1. orthorhombic Al$_2$Ga$_2$Sb$_3$P [#35]: PET-OMat-S (machine-learned potential) VRH shear modulus G 31.01 GPa, polycrystalline Young's modulus (Hill) 77.55 GPa, max. Γ phonon freq. (computed cell) 357.6 cm^-1, mixing enthalpy with respect to P$\bar{4}$3m Ga$_4$Sb$_3$P and P$\bar{4}$3m Al$_4$Sb$_3$P 1.143 meV/atom, Voigt-Reuss-Hill Poisson ratio ν$_{VRH}$ 0.250, empirical Vickers hardness estimate 4.682 GPa
2. orthorhombic Si$_2$CSn [#42]: PBEsol VRH shear modulus G 52.37 GPa, polycrystalline Young's modulus (Hill) 133.8 GPa, Voigt-Reuss-Hill Poisson ratio ν$_{VRH}$ 0.277, isotropic aggregate V$_P$ 6.367 km/s, transverse sound velocity v$_t$ of the polycrystalline aggregate 3.534 km/s, θ$_D$ from elastic constants 443.1 K
3. tetragonal MgHf$_2$Zr [#99]: PET-MAD-S 1.6 (machine-learned potential) VRH shear modulus G 21.52 GPa, polycrystalline Young's modulus (Hill) 57.99 GPa, elastic modulus C$_{11}$ 115.7 GPa, elastic modulus C$_{12}$ 15.05 GPa, elastic modulus C$_{13}$ 56.58 GPa, elastic modulus C$_{33}$ 83.56 GPa
4. rhombohedral CdHg$_3$STe$_3$ [#160]: PBEsol VRH shear modulus G 12.58 GPa, polycrystalline Young's modulus (Hill) 34.45 GPa, elastic modulus C$_{11}$ 62.12 GPa, elastic modulus C$_{12}$ 34.37 GPa, elastic modulus C$_{13}$ 31.72 GPa, elastic modulus C$_{33}$ 74.84 GPa
5. tetragonal BaAu$_2$ZnGa [#119]: PET-OMat-S (machine-learned potential) VRH shear modulus G 14.74 GPa, polycrystalline Young's modulus (Hill) 40.51 GPa, elastic modulus C$_{11}$ 82.29 GPa, elastic modulus C$_{12}$ 42.52 GPa, elastic modulus C$_{13}$ 40.76 GPa, elastic modulus C$_{33}$ 70.21 GPa
6. W2Se3Te [P-6m2]: r2SCAN+D3(BJ) VRH shear modulus G 38.05 GPa, polycrystalline Young's modulus (Hill) 91.26 GPa, elastic modulus C$_{11}$ 188.7 GPa, elastic modulus C$_{12}$ 37.14 GPa, elastic modulus C$_{13}$ 11.05 GPa
7. monoclinic Zn$_3$Ag$_5$Al$_4$ [#8]: SevenNet-l3i5 (machine-learned potential) VRH shear modulus G 8.54 GPa, polycrystalline Young's modulus (Hill) 24.79 GPa, max. Γ phonon freq. (computed cell) 226.8 cm^-1, Voigt-Reuss-Hill Poisson ratio ν$_{VRH}$ 0.451, isotropic aggregate V$_P$ 3.677 km/s, transverse sound velocity v$_t$ of the polycrystalline aggregate 1.102 km/s
8. tetragonal Hf$_2$SnGeO$_8$ [#119]: PBEsol VRH shear modulus G 65.11 GPa, polycrystalline Young's modulus (Hill) 176.4 GPa, max. Γ phonon freq. (computed cell) 862.0 cm^-1, mixing enthalpy with respect to I41/amd HfGeO$_4$ and I41/amd HfSnO$_4$ 11.06 meV/atom, Voigt-Reuss-Hill Poisson ratio ν$_{VRH}$ 0.354, isotropic aggregate V$_P$ 6.156 km/s